| formula | space group | theory | mean atomic volume [Å^3/atom] |
|---|---|---|---|
| Si3B18As8Se | P321 | r2SCAN+rVV10 | 13.9 |